DFT results

Calculations on tetragonal BaAu2Si (110) (I41/amd) (9.4 Å thin film) with MS-B86bl (remark: doubtful: it includes the strain energy of another functional's geometry) yield a γ_surf of 0.46 J m⁻².
Calculations on trigonal HgZn2S3 (11-20) (P3m1) (7.8 Å thin film) with DFT-HSE06 yield a γ_surf of 0.30 J m⁻².
Calculations on tetragonal Cs2TlVSe4 (001) (I-42m) (11.5 Å thin film) with DFT-r2SCAN yield a γ_surf of 0.19 J m⁻².
With r2SCAN+rVV10, we obtain for tetragonal Hf4FeSi (110) (P4/mcc) (9.0 Å thin film) a γ_surf of 2.20 J m⁻².
With r2SCAN+D4, we obtain for rhombohedral ordered In0.5Ga0.5O (10-10) (R-3m) (3.5 Å thin film) a γ_surf of 1.33 J m⁻².
Calculations on monoclinic GdNbO4 (001) (P2/c) (10.6 Å thin film) with DFT-PBEsol yield a γ_surf of 0.98 J m⁻².
With MACE-MPA-0 (machine-learned potential), we obtain for trigonal CaCu2S2 (11-20) (P-3m1) (3.8 Å thin film) a γ_surf of 0.45 J m⁻².
Calculations on the (100) surface of BaNi3P2 (C2/m) (19.8 Å film) with SevenNet-0 (machine-learned potential) yield a γ_surf of 0.92 J m⁻².